Calculations on HI on Ru(0001) with 1.3 DMBD nm⁻² preadsorbed (1.59 nm² cell, dmbd: 2,3-dimethylbutadiene) with RPBE//rev-vdW-DF2 (remark: the same calculation in rev-vdW-DF2 missed its lab check on clean surfaces) yield an adsorption energy (negative if bound) of 0.03 eV.
Calculations on the gas-phase transition state leading from RuH2(PF3)3 and SiH2Cl2 to the oxidative-addition product RuH2(SiH2Cl)Cl(PF3)3 (singlet PES) with ωB97X-D3(BJ) yield a Si-Cl distance (breaking bond) of 2.21 Å, a Si-Cl Mayer bond order (breaking bond) of 0.78, a Ru-Si distance (forming bond) of 2.77 Å, a Ru-Si Mayer bond order (forming bond) of 0.32, a Ru-Cl distance (forming bond) of 2.42 Å and a Ru-Cl Mayer bond order (forming bond) of 0.55.
With RPBE, we obtain for a single Co adatom on Cu(111) with Cr in a quarter of its top layer (remark: not checked against measurements; functionals disagree on its spin; the added element's arrangement is assumed) a hopping diffusion barrier in the easiest direction of 0.164 eV.
With binary-encounter-Bethe (BEB) theory on G0W0 levels//ωB97X-D3(BJ), we obtain for gaseous HfMeF3 (name: trifluoro(methyl)hafnium) (remark: not checked against measurements) a total electron-impact ionization cross section at 100 eV of 10.3 Å², a total electron-impact ionization cross section at 200 eV of 9.01 Å², a total electron-impact ionization cross section at 500 eV of 5.72 Å² and a total electron-impact ionization cross section at 1000 eV of 3.59 Å².
Calculations on vanadium incorporated on the Ti sublattice in antiferrodistortive O3SrTi (total magnetic moment 0 μB for q = +1 and 1 μB for q = 0) with HSE06 + one-dimensional multiphonon theory (remark: the carrier changes its orbital on the way; depends on the cell's size; may include a distortion of the host itself; such values missed their lab check badly, and real capture can be far faster) yield a direct multiphonon capture cross-section at 300 K (hole capture at charge 0) of 4.9e-18 cm², a direct multiphonon capture cross-section at 150 K (hole capture at charge 0) of 2.9e-18 cm², a direct multiphonon capture cross-section at 450 K (hole capture at charge 0) of 9e-18 cm², a direct multiphonon capture coefficient at 300 K (hole capture at charge 0) of 3.2e-11 cm³/s and an activation energy of the capture cross-section near 300 K (hole capture at charge 0) of 0.03 eV.
With HSE06, we obtain for N on As's site with added H near the interface of Al2O3 on As-terminated In0.5Ga0.5As(001) (depth 3.8 Å in the In0.5Ga0.5As, upper As-terminated (001) face against Al2O3, interface 1) (remark: one site in one model; not checked against measurements) a passivation reaction energy (negative if exothermic) exchanging atoms with H2 molecules (Fermi level at mid-gap of In0.5Ga0.5As) of -0.75 eV.
With r2SCAN, we obtain for Pb on Ga's site in wurtzite GaN in P63mc (charge +1) a Bader charge of N (mean over 4 atoms 2.1 Å from the defect's centre) of -1.49 e, a Bader charge of N (one atom 3.2 Å from the defect's centre) of -1.62 e, a Bader charge of Ga (one atom 3.2 Å from the defect's centre) of 1.62 e and a Bader charge of Ga (mean over 10 atoms 3.3 Å from the defect's centre) of 1.62 e.
Calculations on the recoil ejection of Mg from the surface of initially bare MgO(100) surface with O replaced by 2 F (11.4 per nm²) (Mg recoil perpendicular to and away from the surface, site 0.45 Å below the outermost atom, 5 Mg–F surface bonds, cell area 1.41 nm², 0 K) with r2SCAN yield a mean length of its Mg-F bonds to the surface (before the kick) of 1.94 Å, a Bader charge of the kicked Mg (before the kick) of 1.71 e and a mean Bader charge of the F bonded to it (before the kick) of -0.87 e.
Calculations on interstitial O near the interface of SiO2 on 4H-SiC(11-20) (1.0 Å into the amorphous SiO2 from interface 2, bonded to 2 Si at charge +2, bonded to 2 Si at charge -2) with TASK (remark: one site in one model; includes a wider rearrangement of the stack; the defect moves or rebonds away from this site; its depth differs with its charge; the same calculation in HSE06 missed its lab check) yield a transition level above valence band of 4H-SiC (+2/+1) of 1.82 eV and a transition level above valence band of 4H-SiC (+1/0) of 2.91 eV.
Calculations on Se2W in #194 (2H phase, sheared along [2-1-10] on (0001), remaining stresses zero) with r2SCAN+rVV10 (remark: this method missed its lab check) yield an ideal shear strength (first peak of the true stress) of 0.68 GPa and a ratio of the ideal strength to the shear modulus of 0.043.
With r2SCAN ΔSCF, we obtain for the Sc_Hf-H_i complex in ordered Hf0.5Zr0.5O2 in #7 (polar orthorhombic phase, Hf and Zr in alternate (001) planes, charge -2, atom: O with 2 Zr at 2.10 to 2.40 Å, 1 Sc at 2.14 Å, 1 Hf at 2.22 Å and 3 O at 2.49 to 2.55 Å, 2.1 Å from the defect) (remark: such values missed their lab check) a core-level O 1s binding-energy shift (relative to the same site in the perfect crystal) of -0.56 eV, a core-level O 1s binding-energy shift (relative to the mean over O's sites in the perfect crystal) of -0.78 eV, an initial-state part of the O 1s shift (relative to the same site in the perfect crystal) of -0.40 eV and a final-state (screening) part of the O 1s shift (relative to the same site in the perfect crystal) of -0.16 eV.
Calculations on HfO2 in the polar orthorhombic Pca2_1 structure with S substituted on 3.12% of the anion sites (Hf32O62S2 cell at zero stress, coherent polarization reversal in which polar layers become spacers and vice versa) with PBEsol (remark: the same calculation in r2SCAN+rVV10 missed its lab check; real films switch at far lower fields) yield an intrinsic coercive field from the path's steepest slope (forward) of 15.9 MV/cm and an intrinsic coercive field from the path's steepest slope (backward) of 15.0 MV/cm.
Calculations on gaseous Rh(CO)2(NO) (name: dicarbonyl(nitrosyl)rhodium) with binary-encounter-Bethe (BEB) theory on G0W0 levels//ωB97X-D3(BJ) (remark: not checked against measurements) yield a total electron-impact ionization cross section at 10 eV of 0.392 Å², a total electron-impact ionization cross section at 12 eV of 1.40 Å², a total electron-impact ionization cross section at 15 eV of 2.76 Å², a total electron-impact ionization cross section at 20 eV of 5.42 Å², a total electron-impact ionization cross section at 30 eV of 9.96 Å² and a total electron-impact ionization cross section at 50 eV of 14.1 Å².
Calculations on an O vacancy with added N (charge 0; spin moment 1 μB; 1.3 Å into the amorphous InGaZnO4 from the interface; nearest its centre are N at 0.0 Å, Ga at 1.9 Å and In at 2.2 Å) in a stack of amorphous SiO2 on amorphous InGaZnO4 with PBEsol on HSE06 geometries (remark: atoms' shifts narrowly missed their lab check; one small model of the interface) yield an initial-state Ga 2p binding-energy shift caused by the defect (one atom 1.9 Å from the defect's centre) of 0.11 eV, an initial-state In 3d binding-energy shift caused by the defect (one atom 2.2 Å from the defect's centre, the lower in value of 2 sorts there) of -0.06 eV, an initial-state In 3d binding-energy shift caused by the defect (one atom 2.2 Å from the defect's centre, the higher in value of 2 sorts there) of 0.00 eV, an initial-state O 1s binding-energy shift caused by the defect (one atom 2.9 Å from the defect's centre, the lower in value of 2 sorts there) of -0.17 eV, an initial-state O 1s binding-energy shift caused by the defect (one atom 2.9 Å from the defect's centre, the higher in value of 2 sorts there) of 0.08 eV and an initial-state O 1s binding-energy shift caused by the defect (one atom 3.0 Å from the defect's centre, the lower in value of 2 sorts there) of -0.02 eV.
With PBEsol, we obtain for diffusion of the interstitial O in bulk C11b MoSi2 (remark: not checked against measurements) a migration barrier of 0.87 eV.
Calculations on an In atom (bonded to 6 O at 2.12 to 2.30 Å) in amorphous oxide of In and Ga in the atomic ratio 1:5 (quenched structure 8, no defects) with HSE06 on r2SCAN geometries (remark: such values missed their lab check, which had only other elements; a learned potential made the glass; the sign means little, as η is near 1) yield a quadrupole coupling C_Q of ¹¹⁵In of 201 MHz.